Simulation summary

TaCu5 (Cmmm)
functional: optB88-vdW
remark: doubtful: it includes the strain energy of another functional's geometry
ΔH_f: 0.17 eV per atom